First-principles data

full-Heusler TaFe2Al (Fm-3m) by r2SCAN (remark: without LO-TO splitting) → highest-frequency Γ mode without LO–TO splitting 349 cm^-1
AlB2-type ZrB2, +1.2% uniaxial strain along [11-20] by r2SCAN (remark: without LO-TO splitting) → highest-frequency Γ mode without LO–TO splitting 770 cm^-1